Computed values

Crystal  Space group  System  expt.  Functional  E_f [eV per atom]
WCd8Ge7P16  I-4  -  -  r2SCANh  -0.1
ScAlCO  P6₃mc  -  -  HSE  -1.9
LiSr₄Si₄N₈F  P4nc  -  -  r²SCAN  -1.6
Nb₆GeSb  Pm-3  -  -  r²SCAN  -0.3
chalcopyrite silver indium disulfide  I-42d  -  -  r2SCAN+rVV10  -0.6
NbMo  Cmmm  -  -  r²SCAN  -0.1
Cs₂MnS₂  Ibam  -  -  r²SCAN  -1.3
BiSbTe2S  R3m  -  -  HSE06+D3  -0.2
InAl3As4  P-43m  -  -  r²SCAN  -0.6
β-mercury(II) sulfide  F-43m  -  formation enthalpy -0.28 eV/atom (black, cubic, 298 K)  r2SCAN+rVV10  -0.2
lanthanum disilicide  P6/mmm  -  LaSi2 (I41/amd): formation enthalpy -183 kJ/mol (298 K)  r²SCAN  -0.7
Ag2CdSiO4  I-4  -  -  HSE  -1.4
KTa₂Te₄  C2/m  -  -  r²SCAN  -0.6
MgMnAlS₄  Imma  -  -  r²SCAN  -1.2
InZr₃N₂  P6₃/mmc  -  -  r2SCAN+rVV10  -1.5
Nd₂NiCoO₆  P2₁/c  -  -  r²SCAN  -2.5
BaCu₂Sn₂  P4/nmm  -  -  r²SCAN  -0.4
VMo3Sb4O4F36  P1  -  -  r2SCAN+rVV10  -2.5
perovskite GdTiO₃  -  -  -  HSE  -3.4
ScNi4Sb2  P42/mnm  -  -  r²SCAN  -0.4
NaLiZnTe2  P3m1  -  -  r2SCAN+rVV10  -0.9
Pd5AlP  P4/mmm  -  -  r²SCAN  -0.7
BaPb₂(SO₄)₃  P1  -  -  r²SCAN  -1.9
Ba3Ir2O7  I4/mmm  -  -  r²SCAN  -2.0
KSn₃As₃  Pnma  -  -  r2SCAN+rVV10  -0.3
Sc₇Ir₂S₂  Imm2  -  -  r2SCAN+rVV10  -1.2
ZrNbO₄F  P222₁  -  -  r²SCAN  -3.3
TiNbIr₂  P4/mmm  -  -  r²SCAN  -0.8
Hf₁₆H  P3m1  non-spin-polarized  -  r²SCAN  0.0
Co₂ReTe₄  C2/m  -  -  r2SCAN+rVV10  0.1
LaPa₂O₆  P-3m1  -  -  HSE  -3.8
Zr₁₀Si₃Sb₃F  P-62m  non-spin-polarized  -  r²SCAN  -0.9